Computed values

Within DFT-HSE06, Ag1 Mn1 O2 (space group #12) ((100) biaxial strain, ε = +2%) (remark: not the ground state) is found to have a lowest optical phonon at the zone centre (negative if imaginary) of 85.64 cm⁻¹.